Calculated properties

| formula | space group | theory | result | observed |
|---|---|---|---|---|
| orthorhombic lanthanum manganite | - | r2SCAN+U | site moments (Mn) 3.50 μB | ordered moment 3.7 μB (orthorhombic, for Mn, 4.2 K) |
| C<sub>4</sub>H<sub>6</sub>O<sub>2</sub>N<sub>2</sub> | No. 7 | r2SCAN+SOC | r2SCAN gap with the coupling 5.27 eV | - |